formula  system  method  remark  result
amorphous In-Ga-Zn oxide (In:Ga:Zn = 1:2:1)  O atom (bonded to 2 In and 2 Ga at 1.83 to 2.59 Å), defect-free, quenched sample 5  HSE06 on r2SCAN geometries  such values missed their lab check; a learned potential made the glass  ¹⁷O QCC (C_Q) 3.44 MHz
amorphous In-Ga-Zn-O (In:Ga:Zn = 1:1:2)  O atom (bonded to 2 Ga and 1 Zn; 2.85 Å from the defect) (the lower in coupling of 2 such) at interstitial H (charge -1; as a hydroxyl; nearest metals Zn at 2.5 Å, Ga at 2.5 Å, Zn at 2.6 Å, Ga at 2.7 Å and Zn at 2.8 Å)  r²SCAN  such values missed their lab check; a learned potential made the glass; metals trap two of the electrons, and in HSE06 such forms are almost never as stable as charge +1; includes a lasting rearrangement of the glass  ¹⁷O QCC (C_Q) 5.39 MHz; electric-field-gradient (EFG) asymmetry η 0.58
amorphous In-Ga-Zn oxide (In:Ga:Zn = 3:1:1)  O atom (bonded to 2 In and 1 Ga at 1.83 to 2.09 Å), defect-free, quenched sample 7  HSE06 on r2SCAN geometries  such values missed their lab check; a learned potential made the glass  ¹⁷O QCC (C_Q) 5.77 MHz
amorphous indium zinc oxide with an atomic In:Zn ratio of 5:1  O atom (of a hydroxyl; neighbours Zn at 2.17 Å (which has 5 O), In at 2.19 Å (5 O), In at 2.34 Å (6 O); H at 0.969 Å; 0.97 Å from the defect) at interstitial H (charge +1; as a hydroxyl; nearest metals Zn at 2.5 Å, In at 2.6 Å, In at 2.6 Å, In at 3.0 Å and Zn at 3.2 Å)  r²SCAN  such values missed their lab check; a learned potential made the glass  ¹⁷O QCC (C_Q) -6.23 MHz; electric-field-gradient (EFG) asymmetry η 0.29
amorphous indium zinc oxide with an atomic In:Zn ratio of 2:1  O atom (bonded to 4 Zn; 3.10 Å from the defect) at two interstitial H from a split H2 (charge 0; as one H on metal and a hydroxyl; the metals nearest to either H are Zn at 1.6 Å, Zn at 1.7 Å, In at 2.6 Å, Zn at 2.6 Å and In at 2.6 Å)  HSE06 on r2SCAN geometries  such values missed their lab check; a learned potential made the glass  ¹⁷O QCC (C_Q) 2.63 MHz
amorphous indium gallium oxide with an atomic In:Ga ratio of 1:1  O atom (bonded to 3 In; 2.88 Å from the defect) at an O vacancy holding one H (charge -1; as H on metal; the missing O was bonded to 2 In and 2 Ga; nearest metals Ga at 2.3 Å, In at 2.3 Å, Ga at 2.5 Å, In at 2.7 Å and Ga at 2.8 Å)  LAK on r2SCAN geometries  such values missed their lab check; a learned potential made the glass; it may ionize in a larger cell; metals trap two of the electrons, and in HSE06 such forms are almost never as stable as charge +1  ¹⁷O QCC (C_Q) 4.44 MHz
amorphous indium gallium oxide with an atomic In:Ga ratio of 1:2  O atom (bonded to 2 In and 1 Ga; 3.73 Å from the defect) at an O vacancy (charge 0; the missing O was bonded to 2 In and 1 Ga; nearest metals Ga at 1.5 Å, In at 1.8 Å, In at 2.3 Å, Ga at 3.4 Å and Ga at 3.4 Å)  r²SCAN  such values missed their lab check; a learned potential made the glass  ¹⁷O QCC (C_Q) 5.35 MHz; electric-field-gradient (EFG) asymmetry η 0.31
amorphous Ga-Zn oxide (Ga:Zn = 5:1)  O atom (bonded to 3 Ga; 2.20 Å from the defect) at an O vacancy (charge +2; the missing O was bonded to 2 Ga and 1 Zn; nearest metals Ga at 1.6 Å, Ga at 2.4 Å, Zn at 2.8 Å, Ga at 3.4 Å and Ga at 3.6 Å)  HSE06 on r2SCAN geometries  such values missed their lab check; a learned potential made the glass  ¹⁷O QCC (C_Q) 4.92 MHz
amorphous In-Ga-Zn-O (In:Ga:Zn = 5:1:6)  O atom (bonded to 2 In and 2 Zn; 3.44 Å from the defect) at an O vacancy with one H 2.4 Å away (charge -1; as H on metal; the missing O was bonded to 1 In and 2 Zn; the metals nearest to the vacant site are Zn at 1.5 Å, Zn at 1.6 Å, In at 2.4 Å, Zn at 2.8 Å and Zn at 2.9 Å)  HSE06 on r2SCAN geometries  such values missed their lab check; a learned potential made the glass; it may ionize in a larger cell; metals trap two of the electrons, and in HSE06 such forms are almost never as stable as charge +1  ¹⁷O QCC (C_Q) 1.49 MHz
amorphous In-Ga-Zn oxide (In:Ga:Zn = 2:1:3)  O atom (bonded to 2 In and 1 Zn; to 2 In and 2 Zn without the defect; 2.77 Å from the defect) at an O vacancy (charge +2; the missing O was bonded to 3 In and 1 Zn; nearest metals In at 2.3 Å, In at 2.3 Å, In at 2.4 Å, Zn at 2.8 Å and Zn at 3.3 Å)  r²SCAN  such values missed their lab check; a learned potential made the glass  ¹⁷O QCC (C_Q) 4.92 MHz; electric-field-gradient (EFG) asymmetry η 0.44
amorphous Ga-Zn oxide (Ga:Zn = 1:1)  O atom (bonded to 1 Ga and 3 Zn at 1.86 to 2.08 Å), defect-free, quenched sample 6  HSE06 on r2SCAN geometries  such values missed their lab check; a learned potential made the glass  ¹⁷O QCC (C_Q) -2.12 MHz
amorphous In-Ga-Zn-O (In:Ga:Zn = 4:2:3)  O atom (bonded to 1 In, 1 Ga and 1 Zn; 3.03 Å from the defect) at interstitial H (charge -1; as a hydroxyl; nearest metals Zn at 2.4 Å, In at 2.7 Å, In at 2.8 Å, In at 2.8 Å and Ga at 3.4 Å)  LAK on r2SCAN geometries  such values missed their lab check; a learned potential made the glass; it may ionize in a larger cell; metals trap two of the electrons, and in HSE06 such forms are almost never as stable as charge +1; includes a lasting rearrangement of the glass  ¹⁷O QCC (C_Q) 2.79 MHz
a-Ga₂O₃  O atom (neighbours Ga at 1.83 Å (which has 5 O), Ga at 1.92 Å (5 O), Ga at 1.96 Å (5 O); 2.17 Å from the defect) at an O vacancy holding one H (charge +1; as H on metal; the missing O was bonded to 3 Ga; nearest metals Ga at 1.6 Å, Ga at 2.8 Å, Ga at 3.0 Å, Ga at 3.1 Å and Ga at 3.3 Å)  r²SCAN  such values missed their lab check; a learned potential made the glass  ¹⁷O QCC (C_Q) 2.50 MHz; electric-field-gradient (EFG) asymmetry η 0.89
amorphous In-Ga-Zn-O (In:Ga:Zn = 2:3:1)  O atom (bonded to 2 Ga and 1 Zn; 2.83 Å from the defect) at an O vacancy holding one H (charge +1; as H on metal; the missing O was bonded to 1 In and 2 Ga; nearest metals Ga at 1.8 Å, In at 1.9 Å, Ga at 2.8 Å, Ga at 3.3 Å and Ga at 3.4 Å)  r²SCAN  such values missed their lab check; a learned potential made the glass  ¹⁷O QCC (C_Q) 5.07 MHz; electric-field-gradient (EFG) asymmetry η 0.35
amorphous indium zinc oxide with an atomic In:Zn ratio of 1:1  O atom (bonded to 4 In; 2.96 Å from the defect) at an O vacancy (charge 0; the missing O was bonded to 2 In and 2 Zn; nearest metals In at 1.7 Å, In at 2.0 Å, Zn at 2.1 Å, Zn at 2.5 Å and In at 3.6 Å)  r²SCAN  such values missed their lab check; a learned potential made the glass  ¹⁷O QCC (C_Q) 1.57 MHz; electric-field-gradient (EFG) asymmetry η 0.56
amorphous In-Ga-Zn oxide (In:Ga:Zn = 1:3:6)  O atom (bonded to 2 Ga and 1 Zn; 3.53 Å from the defect) at interstitial H (charge -1; as H on metal; nearest metals Zn at 1.7 Å, Ga at 1.9 Å, Ga at 2.8 Å, In at 2.8 Å and Zn at 2.9 Å)  HSE06 on r2SCAN geometries  such values missed their lab check; a learned potential made the glass; usually not the lowest form at this charge  ¹⁷O QCC (C_Q) 5.41 MHz
amorphous gallium zinc oxide with an atomic Ga:Zn ratio of 1:2  O atom (bonded to 2 Ga and 2 Zn; 3.92 Å from the defect) at an O vacancy holding one H (charge -1; as H on metal; the missing O was bonded to 4 Zn; nearest metals Zn at 1.7 Å, Zn at 2.0 Å, Zn at 2.3 Å, Zn at 2.7 Å and Zn at 3.3 Å)  LAK on r2SCAN geometries  such values missed their lab check; a learned potential made the glass; it may ionize in a larger cell; metals trap two of the electrons, and in HSE06 such forms are almost never as stable as charge +1; includes a lasting rearrangement of the glass  ¹⁷O QCC (C_Q) -2.95 MHz
amorphous In-Ga-Zn-O (In:Ga:Zn = 1:3:2)  O atom (bonded to 1 Ga and 2 Zn; 2.84 Å from the defect) at interstitial H (charge -1; as H on metal; nearest metals Zn at 1.8 Å, In at 2.0 Å, Zn at 2.0 Å, Ga at 3.1 Å and Zn at 3.6 Å)  LAK on r2SCAN geometries  such values missed their lab check; a learned potential made the glass; usually not the lowest form at this charge; includes a lasting rearrangement of the glass  ¹⁷O QCC (C_Q) 4.36 MHz
a-In₂O₃  O atom (bonded to 3 In; 2.95 Å from the defect) at two interstitial H from a split H2 (charge 0; as one H on metal and a hydroxyl; the metals nearest to either H are In at 1.7 Å, In at 2.7 Å, In at 2.8 Å, In at 2.9 Å and In at 3.2 Å)  LAK on r2SCAN geometries  such values missed their lab check; a learned potential made the glass; includes a lasting rearrangement of the glass  ¹⁷O QCC (C_Q) 4.23 MHz
amorphous indium zinc oxide with an atomic In:Zn ratio of 1:2  O atom (bonded to 2 In and 2 Zn; 3.99 Å from the defect) at interstitial H (charge +1; as a hydroxyl; nearest metals Zn at 2.5 Å, Zn at 2.6 Å, Zn at 2.6 Å, Zn at 2.7 Å and Zn at 2.9 Å)  HSE06 on r2SCAN geometries  such values missed their lab check; a learned potential made the glass  ¹⁷O QCC (C_Q) -2.01 MHz
amorphous In-Ga-Zn-O (In:Ga:Zn = 3:2:1)  O atom (bonded to 2 In and 1 Ga; 3.15 Å from the defect) at interstitial H (charge -1; as a hydroxyl; nearest metals Ga at 2.5 Å, Ga at 2.6 Å, Ga at 2.6 Å, In at 2.8 Å and In at 2.8 Å)  r²SCAN  such values missed their lab check; a learned potential made the glass; it may ionize in a larger cell; metals trap two of the electrons, and in HSE06 such forms are almost never as stable as charge +1; includes a lasting rearrangement of the glass  ¹⁷O QCC (C_Q) 5.03 MHz; electric-field-gradient (EFG) asymmetry η 0.22
amorphous indium gallium oxide with an atomic In:Ga ratio of 3:1  O atom (bonded to 2 In and 1 Ga at 1.85 to 2.22 Å), pristine, quenched model 5  r²SCAN  such values missed their lab check; a learned potential made the glass  ¹⁷O QCC (C_Q) 5.63 MHz; electric-field-gradient (EFG) asymmetry η 0.53
amorphous In-Zn oxide (In:Zn = 1:5)  O atom (bonded to 1 In and 3 Zn; 3.77 Å from the defect) at interstitial H (charge -1; as a hydroxyl; nearest metals Zn at 2.3 Å, Zn at 2.3 Å, Zn at 2.5 Å, Zn at 2.5 Å and In at 2.6 Å)  LAK on r2SCAN geometries  such values missed their lab check; a learned potential made the glass; it may ionize in a larger cell; metals trap two of the electrons, and in HSE06 such forms are almost never as stable as charge +1  ¹⁷O QCC (C_Q) -1.04 MHz
amorphous gallium zinc oxide with an atomic Ga:Zn ratio of 1:5  O atom (bonded to 1 Ga and 3 Zn; 3.68 Å from the defect) at interstitial H (charge +1; as a hydroxyl; nearest metals Zn at 2.4 Å, Zn at 2.5 Å, Zn at 2.5 Å, Zn at 2.6 Å and Zn at 2.8 Å)  r²SCAN  such values missed their lab check; a learned potential made the glass; includes a lasting rearrangement of the glass  ¹⁷O QCC (C_Q) 1.74 MHz; electric-field-gradient (EFG) asymmetry η 0.34